An O atom (neighbours Zn at 1.99 Å (which has 4 O), In at 2.07 Å (5 O), In at 2.24 Å (6 O); 2.63 Å from the defect) at interstitial H (charge -1; as H on metal; nearest metals In at 1.7 Å, In at 2.1 Å, Zn at 2.5 Å, In at 3.2 Å and In at 3.4 Å) in a-In–Ga–Zn–O with cation ratio In:Ga:Zn = 2:1:1 was studied in LAK on r2SCAN geometries (remark: such values missed their lab check; a learned potential made the glass; usually not the lowest form at this charge; includes a lasting rearrangement of the glass), where its C_Q(¹⁷O) equals -2.51 MHz and its electric field gradient asymmetry parameter equals 0.86. An O atom (bonded to 3 Ga; 3.21 Å from the defect) at interstitial H (charge +1; as a hydroxyl; nearest metals Ga at 2.3 Å, Ga at 2.4 Å, Ga at 2.5 Å, Ga at 2.7 Å and Ga at 3.1 Å) in a-Ga2O3 was studied in LAK on r2SCAN geometries (remark: such values missed their lab check; a learned potential made the glass), where its C_Q(¹⁷O) equals 5.42 MHz. An O atom (bonded to 2 In and 1 Ga; 2.71 Å from the defect) at an O vacancy holding one H (charge -1; as H on metal; the missing O was bonded to 2 In and 1 Zn; nearest metals Zn at 1.4 Å, Ga at 1.5 Å, In at 2.4 Å, Zn at 2.9 Å and Zn at 3.5 Å) in InGaZnO4 quenched into the amorphous state at 3 K ps⁻¹ was studied in LAK on r2SCAN geometries (remark: such values missed their lab check; a learned potential made the glass; metals trap two of the electrons, and in HSE06 such forms are almost never as stable as charge +1), where its C_Q(¹⁷O) equals 5.39 MHz. An O atom (bonded to 2 In, 1 Ga and 1 Zn at 1.90 to 2.33 Å) in a-In–Ga–Zn–O with cation ratio In:Ga:Zn = 3:1:2 (defect-free quenched configuration #7) was studied in LAK on r2SCAN geometries (remark: such values missed their lab check; a learned potential made the glass), where its C_Q(¹⁷O) equals 2.87 MHz. Within HSE06 on r2SCAN geometries, an O atom (bonded to 2 In, 1 Ga and 1 Zn; 3.53 Å from the defect) at an O vacancy (charge 0; the missing O was bonded to 1 In, 1 Ga and 1 Zn; nearest metals Zn at 1.7 Å, In at 1.8 Å, Ga at 2.4 Å, Zn at 2.9 Å and In at 3.2 Å) in a-In–Ga–Zn–O with cation ratio In:Ga:Zn = 2:1:2 (remark: such values missed their lab check; a learned potential made the glass) is found to have a C_Q(¹⁷O) of -0.73 MHz. An O atom (bonded to 2 In and 2 Zn; 3.37 Å from the defect) at interstitial H (charge -1; as a hydroxyl; nearest metals Zn at 2.3 Å, Zn at 2.5 Å, Zn at 2.7 Å, In at 2.7 Å and In at 2.8 Å) in a-In–Ga–Zn–O with cation ratio In:Ga:Zn = 4:2:3 was studied in DFT-r2SCAN (remark: such values missed their lab check; a learned potential made the glass; it may ionize in a larger cell; metals trap two of the electrons, and in HSE06 such forms are almost never as stable as charge +1), where its C_Q(¹⁷O) equals 2.81 MHz and its electric field gradient asymmetry parameter equals 0.87. Within DFT-r2SCAN, an O atom (bonded to 4 In; 3.04 Å from the defect) at an O vacancy holding one H (charge -1; as H on metal; the missing O was bonded to 3 In; nearest metals In at 2.1 Å, In at 2.1 Å, In at 3.1 Å, In at 3.6 Å and Ga at 3.7 Å) in a-In–Ga–Zn–O with cation ratio In:Ga:Zn = 10:1:1 (remark: such values missed their lab check; a learned potential made the glass; it may ionize in a larger cell; metals trap two of the electrons, and in HSE06 such forms are almost never as stable as charge +1; includes a lasting rearrangement of the glass) is found to have a C_Q(¹⁷O) of 1.68 MHz and an electric field gradient asymmetry parameter of 0.44. An O atom (bonded to 3 In; 3.86 Å from the defect) at interstitial H (charge +1; as a hydroxyl; nearest metals In at 2.7 Å, In at 2.7 Å, In at 2.8 Å, In at 3.1 Å and In at 3.3 Å) in a-In2O3 was studied in HSE06 on r2SCAN geometries (remark: such values missed their lab check; a learned potential made the glass; includes a lasting rearrangement of the glass), where its C_Q(¹⁷O) equals 4.94 MHz.